Formula; Space group; Functional; Energy above the convex hull [meV/atom]; ρ [g/cm^3]; expt.
wurtzite MnO; P63mc; r2SCAN+U; 0.0; 4.43; MnO (manganosite, cubic, Fm-3m): density 5.37 g/cm³